Simulation summary

an O vacancy with 2 neighboring O replaced by 2 N, near the a-La2O3/a-SiO2 interface (1.8 Å deep in a-La2O3, measured from interface 1) was studied in TASK (remark: one site in one model; a metastable level in HSE06; involves a charge at which two N have bonded as N2 or its anion; the defect moves or rebonds away from this site; includes a wider rearrangement of the stack; an unsure charge correction; the same calculation in HSE06 missed its lab check), where its +4/+3 CTL referenced to the VBM of amorphous La2O3 equals 1.78 eV and its +3/+2 CTL referenced to the VBM of amorphous La2O3 equals 2.02 eV.